Calculated properties

In₂O₃:Ce (Ia-3, 6.25% of In sites, [Ce] = 1.9×10²¹ cm⁻³), neutral dopant in a periodic supercell, site coordinated by 6 O, undoped r2SCAN lattice parameters, site symmetry 2, without SOC by LAK on r2SCAN geometries (remark: not checked against measurements; another form is close in energy, and other methods may prefer it; dopant states pin the Fermi level, so the carrier count is an estimate) → share of the conduction band edge on Ce 0.8 %, spin splitting of the conduction band edge (minority minus majority) 0.004 eV